We ran LAK on r2SCAN geometries on an O atom (bonded to 2 Ga and 2 Zn; 3.97 Å from the defect) at interstitial H (charge +1; as a hydroxyl; nearest metals Ga at 2.4 Å, In at 2.4 Å, Zn at 2.5 Å, Ga at 2.6 Å and Ga at 2.9 Å) in amorphous In-Ga-Zn-O (In:Ga:Zn = 2:3:1) (remark: such values missed their lab check; a learned potential made the glass) and found that its nuclear quadrupole coupling constant C_Q of ¹⁷O is 3.57 MHz. When a 5-atom manganese nucleus on the surface of monolayer MoS2 (best structure from the search, no reaction with the substrate) is calculated with PBEsol (remark: the same calculation in r2SCAN+rVV10 missed its lab check), the average adatom–adatom binding energy per atom of the cluster, isolated-adatom reference (positive = attractive) is 1.21 eV and the average binding energy per atom of the supported cluster, free-atom reference (positive = bound) is 2.59 eV.